Calculated properties

SnGeSb2Te2Se3 (Cm)
functional: HSE06
remark: doubtful: it includes the strain energy of another functional's geometry
ΔE_mix vs. Cm SnGeSb₂Te₅ and Cm SnGeSb₂Se₅: 2.723 meV per atom